DFT results

Task: estimate the r2SCAN meta-GGA result for a Ga atom (neighbours O at 1.81, 1.87 and 1.90 Å; H at 1.59 Å; nearest metal Ga at 3.12 Å; 1.59 Å from the defect) at an O vacancy holding one H (charge +1; as H on metal; the missing O was bonded to 3 Ga; nearest metals Ga at 2.0 Å, Ga at 2.0 Å, Ga at 2.2 Å, Ga at 3.1 Å and Ga at 3.3 Å) in amorphous form of Ga₂O₃ (remark: such values missed their lab check; a learned potential made the glass).
Answer: ⁷¹Ga quadrupolar coupling constant C_Q -16.6 MHz and quadrupole asymmetry parameter η 0.85

Task: estimate the r2SCAN meta-GGA result for an In atom (neighbours O at 2.08, 2.16, 2.17, 2.17, 2.32 and 2.32 Å; nearest metal Ga at 3.02 Å; 3.78 Å from the defect) at interstitial H (charge +1; as a hydroxyl; nearest metals In at 2.4 Å, Ga at 2.4 Å, Ga at 2.5 Å, In at 2.6 Å and In at 3.8 Å) in a-In-Ga-O (cation ratio In:Ga = 1:1) (remark: not checked against measurements; a learned potential made the glass; without the cell's charged background, about 0.2 eV higher per unit of positive charge; with the core hole its sign may differ).
Answer: initial-state In 1s core-level binding energy shift relative to the In average in the defect-free film 0.19 eV and defect-induced initial-state shift in the In 1s binding energy of the same atom 0.52 eV

Q: What does r2SCAN on HSE06 geometries give for gold at the magnesium position (AuMg) in rocksalt magnesium oxide (charge +2, spin 1/2, about D4h symmetry, nucleus: Au with 6 O at 2.02 to 2.21 Å, part of the defect and with the most spin)?
A: The spin-up minus spin-down electron count in the atom's Voronoi cell is 0.381 electrons.

Q: What does r2SCAN molecular dynamics give for the Si primary knock-on atom (PKA) in hexagonal SiC (silicon carbide) in #186 (polytype 4H, PKA site: one of the inequivalent sites, coordination: 4 C, cell: 192 atoms, 0 K, recoil angle: ~3° to [000-1] and 68° to a bonded neighbor's direction, impact parameter: 0.2 Å to C at 3.1 Å along the recoil axis, recoil energy: 42.8 eV, one trajectory)?
A: The distance between the recoiling atom and its original site 413.72 fs into the recoil is 0.22 Å.

Task: estimate the r2SCAN ΔSCF on HSE06 geometries result for a Hf atom (bonded to 5 O at 1.99 to 2.15 Å; 4.9 Å from the defect's centre; 0.8 Å into the amorphous HfO2 from the interface) at interstitial O (charge 0; 0.3 Å into the amorphous HfO2 from the interface) in a stack of amorphous HfO₂ film on amorphous SiO₂ (remark: atoms' shifts narrowly missed their lab check; one small model of the interface; a lower structure may be missing; the frozen core made Hf's shifts 21% too large in test molecules).
Answer: E_B(Hf 4f, with defect) − E_B(Hf 4f, same atom without defect) 0.00 eV

Task: estimate the r2SCAN on r2SCAN+rVV10 geometries result for a free-standing (110) film of 6 cation layers cut from rutile (P42/mnm) GeO2 (2×1 cell, bare, doped with 2 N for O and 1 O vacancy per 36 Å² cell, dopants in the outermost cation layer) (remark: the same calculation in r2SCAN+rVV10 missed its lab check).
Answer: segregation energy E_seg relative to the slab center (negative = favorable) -0.928 eV per N

Q: What does r2SCAN+rVV10 give for the etch step (*N)2(*NH)Si(NH2) + HF(g) → (*N)(*NH)SiF(NH2) + *NH (HF breaking the Si-N back bond (to *N), with a neighbouring group of the surface as the proton's relay) on amorphous Si3N4 with 4.3 NH2 and 4.3 NH per nm² (at the Si that starts bonded to N at 1.71, N at 1.71, N at 1.81 and N at 1.85 Å, whose 1.85 Å bond breaks, 1.16 nm² cell) (remark: not checked against measurements; a proton is already shared or passed in the adsorbed state; one patch of a glass that a learned potential made; one site of one small amorphous model; the surface is metastable, as it has a lower form)?
A: The binding energy of the reactant to the surface (negative if bound) is -0.93 eV.

Q: What does TASK give for O interstitial near the o-Hf₀.₅Zr₀.₅O₂(100)/a-Al₂O₃ interface (4.4 Å deep in the amorphous Al₂O₃ measured from interface #1, number of Al bonds 3 for charge 0 e and 3 for charge -2 e) (remark: one site in one model; shallow levels aren't counted; the defect moves or rebonds away from this site; its depth differs with its charge)?
A: The thermodynamically stable charge state at E_F = E_VBM of orthorhombic Hf₀.₅Zr₀.₅O₂ is 0.00 e and the lowest-energy charge state with the Fermi level at the conduction-band minimum of orthorhombic Hf₀.₅Zr₀.₅O₂ is -2 e.

Q: What does DD-r2SCAN give for titanium at the gallium position (TiGa) in 3C-gallium phosphide (spin magnetic moments of 1 and 2 μB in charge states 0 and -1, respectively) (remark: such barriers missed their lab check, and real ones can be far lower)?
A: The classical electron-capture energy barrier from the crossing of the configuration-coordinate curves, initial charge 0 is 1.52 eV and the electron capture barrier from Marcus theory (initial charge state 0) is 1.39 eV.

Task: estimate the HSE06 hybrid DFT result for the fluorine–carbon complex (Fᵢ–C_Si) in quartz (silica) in #154 (spin magnetic moments of 1 and 0 μB in charge states -2 and -3, respectively) (remark: it has rearranged away from the named sites; the pair isn't bound at some charges; an unsure charge correction; the carrier changes its orbital on the way; one vibration describes it poorly; from an extrapolated curve; such barriers missed their lab check, and real ones can be far lower).
Answer: electron capture barrier from Marcus theory (initial charge state -2) 0.51 eV and non-radiative hole-capture barrier by Marcus theory, starting from charge state -3 1.08 eV

Q: What does r2SCAN+rVV10 on rescaled rev-vdW-DF2 geometries give for P diffusion in Ru toward the stepped (10-15) surface (θ = 1.0 P atoms nm⁻², segregation from the preferred site 2.15–4.3 Å deep to the preferred surface site) (remark: not checked against measurements; metastable, as a structure with a displaced host atom lies over 1 eV lower; a lower route may have been missed; not the effective barrier, as the route passes a lower minimum that would trap the atom)?
A: The energy of the saddle point relative to the starting site, without zero-point energy is 0.02 eV.

Task: estimate the r2SCAN molecular dynamics result for the recoil ejection of HfF2 from the surface of F-modified hydroxylated m-HfO₂(-111) (2.3 terminal + 2.3 bridging OH/nm², 3.1 OH/nm² replaced by F) (kick along the outward normal to the entire HfF₂ group with the ligands it shares with neighbours, 5 Hf–O and 1 F–Hf surface bonds, Hf 1.85 Å beneath the top atom, cell area 1.31 nm², 0 K) (remark: not checked against measurements).
Answer: outward E_kin of HfF₂O after escape (estimate for 22.31 eV recoil) 3.15 eV and outward E_kin of HfF₂O after escape (estimate for 25.28 eV recoil) 4.64 eV

Task: estimate the r2SCAN-D4//ωB97X-D3(BJ) result for the gas-phase dissociation Sc(OH)(OiPr)2 → Sc(OiPr)2 + OH (remark: not checked against measurements).
Answer: bond dissociation energy D_0 5.25 eV

Q: What does rev-vdW-DF2 give for the reaction Al(Me-amd)(C₂H₅)* → Al(C₂H₅)* + Me-amd* on Al-terminated Ni₂Al₃(10-11) (Me-amd: N,N'-dimethylacetamidinate) (remark: DFT didn't follow the whole path)?
A: The length of the breaking Al-N bond in the transition state is 2.48 Å, the absolute value of the transition-state imaginary frequency, frozen slab is 76 1/cm, the net Bader charge on the adsorbate in the activated complex is -0.73 e and the zero-point energy correction to the forward activation energy is 0.00 eV.

Task: estimate the r2SCAN+rVV10//rev-vdW-DF2 result for SiH₂I₂* → SiH₂I* + I* on Cl-precovered, Si-terminated NiSi₂(111) (7.8 Cl/nm²) (1.15 nm² surface supercell) (remark: the same calculation in rev-vdW-DF2 missed its lab check on clean surfaces' barriers; the barrier may be too high, as the path starts above the reactants' lowest state; the surface itself rearranges; the layer rearranges into a higher form than its reference, and a lower one may exist).
Answer: intrinsic activation energy of the surface step, from the adsorbed reactant 3.06 eV, transition-state energy relative to the gas-phase reactant 2.71 eV and change in apparent activation energy relative to the clean surface, both measured from the gas phase 2.94 eV

Q: What does r2SCAN+rVV10 give for an O-terminated IrO₂(100) / Hf₀.₅Zr₀.₅O₂ (001) (monoclinic, space group P21/c) / O-terminated IrO₂(100) capacitor with shorted electrodes (8 cation planes thick, ordered alloy, clamped to the polar phase's lattice, twofold axis a along the polar phase's long axis, rutile IrO2 strained to fit the film, abrupt single-domain model, planes counted from an interface, mean of both sides) (remark: not checked against measurements)?
A: The layer-averaged cation Bader charge (cation layer 1) is 2.63 e, the layer-averaged cation Bader charge (cation layer 2) is 2.66 e, the layer-averaged cation Bader charge (cation layer 3) is 2.66 e and the layer-averaged cation Bader charge (cation layer 4) is 2.66 e.

Q: What does r2SCAN meta-GGA give for tin diffusing by the vacancy mechanism in cubic AlSc in #221 (Al-site substitutional–vacancy pair, vacancy also on the Al site)?
A: The Bader charge of Sn in the lowest-energy configuration is -1.81 e, the magnetic moment of the tin atom in the minimum-energy configuration is 0 μ_B, the relaxation volume Ω_rel of the lowest-energy state is 3.7 Å^3, the shortest Sn–Sc interatomic distance in the most stable configuration is 2.92 Å and the shortest Sn–Al interatomic distance in the most stable configuration is 3.40 Å.

Q: What does r2SCAN+rVV10 give for a bilayer of GaSe-type Ga2SeTe (Te-Ga-Ga-Se from the bottom) on GaSe-type Ga2SeTe (Se-Ga-Ga-Te from the bottom) sliding from AbbA BccB to AbbA CaaC stacking (sites lettered from the bottom, anions in capitals) (remark: not checked against measurements)?
A: The shear-type domain boundary energy (Frenkel-Kontorova) is 0.668 eV/nm, the tensile domain-wall energy per unit length in the FK model is 1.085 eV/nm and the FK-model width of a tensile domain boundary is 7.08 nm.

Q: What does harmonic transition-state theory on RPBE//rev-vdW-DF2 give for the reaction AlH3(N(CH3)3)* → AlH3* + N(CH3)3* on Al-terminated Al3Ti(110) precovered with 15.0 F per nm² (1.4 nm² surface supercell) (remark: the surface itself rearranges; counts from the reactant's rearranged layer; may include a further rebuilding of the surface; may be too fast, as any rise to the separated fragments isn't counted)?
A: The log10 of the unblocked reaction probability per gas-surface encounter at 300 °C (no blocking by the layer) is -17.1.

Task: estimate the RPBE result for antimony diffusion along the Σ5 (310)[001] symmetric tilt grain boundary in fcc rhodium (remark: the same calculation in r2SCAN missed its lab check).
Answer: diffusion activation energy along [1-30], including any defect formation 1.57 eV

Task: estimate the HSE06 hybrid DFT result for extra O atom at an interstitial site near the amorphous HfO₂/amorphous In₃GaZn₂O₈ interface (on the a-In₃GaZn₂O₈ side, 5.4 Å from interface 2, bonds: 2 O at charge +2, 2 In and 1 Zn at charge -2) (remark: one site in one model; the glass itself may hold the carrier; its depth differs with its charge; this method missed its lab check; includes rebonding).
Answer: mass-weighted structural difference between the equilibrium geometries in charge states +2 and 0 18.9 amu^½ Å

Task: estimate the harmonic transition-state theory on optB88-vdW//rev-vdW-DF2 result for the reaction Al(C2H5)(Cp)* → Al(Cp)* + C2H5* on Al/Rh-terminated RhAl(110) (remark: the same calculation in rev-vdW-DF2 missed its lab check on barriers; an adsorbate's ring lies on the surface, and has nearly left its metal).
Answer: log10(k_f/s⁻¹) at 200 °C 4.0, log10(k_f/s⁻¹) at 300 °C 5.7 and log10(k_f/s⁻¹) at 400 °C 6.9

Q: What does HSE06 hybrid DFT give for the hydrogen–titanium complex (Hᵢ–Ti_Al) in wurtzite aluminum nitride (charge -2, spin 1, about Cs symmetry, nucleus: Ti with 1 H at 1.76 Å and 4 N at 2.11 to 2.19 Å, part of the defect and with the most spin) (remark: not checked against measurements)?
A: The ⁴⁷Ti quadrupolar coupling constant is -35.7 MHz and the η is 0.36.

Task: estimate the r2SCAN meta-GGA result for zirconium diffusing by the vacancy mechanism in hexagonal NbSi₂ (niobium disilicide) in #180 (Nb-site substitutional–vacancy pair, vacancy also on the Nb site).
Answer: Q_B(Zr, TS) from Bader charge analysis 1.31 e, transition-state zirconium magnetic moment 0 μ_B, relaxation volume at the saddle point 10.0 Å^3, nearest zirconium-silicon distance at the transition state 2.61 Å and nearest zirconium-niobium distance at the transition state 3.24 Å